Formula & Case & Method & Remark & ¹⁷O quadrupole coupling C_Q (eQV_zz/h) [MHz] \\
\hline
low-density a-InGaZnO4 (ρ = 5.24 g/cm³) & O atom (bonded to 2 In and 2 Zn; 2.68 Å from the defect) at an O vacancy holding one H (charge -1; as H on metal; the missing O was bonded to 1 In, 1 Ga and 1 Zn; nearest metals In at 1.5 Å, Ga at 1.7 Å, Zn at 1.9 Å, Zn at 3.4 Å and Zn at 3.4 Å) & HSE06 on r2SCAN geometries & such values missed their lab check; a learned potential made the glass; metals trap two of the electrons, and in HSE06 such forms are almost never as stable as charge +1 & 1.83 \\